Calculated properties

Cr12Sn3Si [Fm-3]
functional: OFR2
remark: doubtful: it includes the strain energy of another functional's geometry
energy of mixing from Cr3Si and Cr3Sn in the Pm-3n structure: 1.974 meV/atom

Cr6SnSi [Pm-3]
functional: OFR2
remark: doubtful: it includes the strain energy of another functional's geometry
energy of mixing from Cr3Si and Cr3Sn in the Pm-3n structure: 22.54 meV/atom